Calculated properties

LAK on r²SCAN geometries predicts that a Zn atom (bonded to 4 O; 3.47 Å from the defect) at an O vacancy (charge 0; the missing O was bonded to 1 In and 3 Zn; nearest metals In at 1.7 Å, Zn at 1.8 Å, Zn at 1.9 Å, Zn at 2.3 Å and Zn at 3.4 Å) in amorphous ternary oxide containing indium and zinc in a mole ratio of 1 to 3 (remark: such values missed their lab check; a learned potential made the glass; the sign means little, as η is near 1) has a ⁶⁷Zn quadrupole coupling C_Q (eQV_zz/h) of -10.5 MHz.
HSE06 on r²SCAN geometries gives a Zn atom (bonded to 5 O; 3.96 Å from the defect) at an O vacancy (charge +2; the missing O was bonded to 1 In, 2 Ga and 1 Zn; nearest metals Ga at 2.1 Å, Ga at 2.2 Å, In at 2.5 Å, Zn at 2.8 Å and Ga at 3.7 Å) in amorphous InGaZnO4 of low density (5.53 g/cm³) (remark: such values missed their lab check; a learned potential made the glass) a ⁶⁷Zn quadrupole coupling C_Q (eQV_zz/h) of 35.1 MHz.
LAK on r²SCAN geometries gives a Zn atom (bonded to 4 O at 1.94 to 2.00 Å) in amorphous oxide with a metal composition of In:Ga:Zn = 2:1:3 (melt-quench model no. 1, without defects) (remark: such values missed their lab check; a learned potential made the glass) a ⁶⁷Zn quadrupole coupling C_Q (eQV_zz/h) of 21.4 MHz.
r2SCAN meta-GGA predicts that a Zn atom (bonded to 4 O; 3.71 Å from the defect) at interstitial H (charge -1; as H on metal; nearest metals Zn at 1.7 Å, In at 2.0 Å, Ga at 2.9 Å, Zn at 2.9 Å and Zn at 3.2 Å) in amorphous oxide with a metal composition of In:Ga:Zn = 3:1:2 (remark: such values missed their lab check; a learned potential made the glass; usually not the lowest form at this charge) has a ⁶⁷Zn quadrupole coupling C_Q (eQV_zz/h) of 15.7 MHz and an electric field gradient asymmetry parameter of 0.39.
HSE06 on r²SCAN geometries predicts that a Zn atom (bonded to 5 O; 3.72 Å from the defect) at an O vacancy holding two H (charge 0; as two H on metals; the missing O was bonded to 1 Ga and 3 Zn; nearest metals Ga at 1.9 Å, Zn at 2.0 Å, Zn at 2.0 Å, Zn at 2.3 Å and Ga at 3.4 Å) in amorphous oxide with a metal composition of In:Ga:Zn = 1:3:6 (remark: such values missed their lab check; a learned potential made the glass) has a ⁶⁷Zn quadrupole coupling C_Q (eQV_zz/h) of 11.7 MHz.
HSE06 on r²SCAN geometries gives a Zn atom (with a share of the trapped electrons; neighbours O at 1.98, 2.00 and 2.12 Å; nearest metal Zn at 2.74 Å; 4.29 Å from the defect) at interstitial H (charge -1; as a hydroxyl; nearest metals Zn at 2.4 Å, Zn at 2.4 Å, Zn at 2.5 Å, Ga at 2.8 Å and In at 3.0 Å) in amorphous oxide with a metal composition of In:Ga:Zn = 1:1:2 (remark: such values missed their lab check; a learned potential made the glass; it may ionize in a larger cell; metals trap two of the electrons, and in HSE06 such forms are almost never as stable as charge +1) a ⁶⁷Zn quadrupole coupling C_Q (eQV_zz/h) of 12.4 MHz and an electric field gradient asymmetry parameter of 0.59.
r2SCAN meta-GGA gives a Zn atom (bonded to 5 O at 1.97 to 2.10 Å) in amorphous oxide with a metal composition of In:Ga:Zn = 5:1:6 (melt-quench model no. 4, without defects) (remark: such values missed their lab check; a learned potential made the glass; the sign means little, as η is near 1) a ⁶⁷Zn quadrupole coupling C_Q (eQV_zz/h) of 21.5 MHz and an electric field gradient asymmetry parameter of 0.90.
LAK on r²SCAN geometries gives a Zn atom (bonded to 4 O at 1.90 to 2.04 Å) (the lower in coupling of 2 such) in amorphous oxide with a metal composition of In:Ga:Zn = 1:1:4 (melt-quench model no. 1, without defects) (remark: such values missed their lab check; a learned potential made the glass) a ⁶⁷Zn quadrupole coupling C_Q (eQV_zz/h) of -18.5 MHz.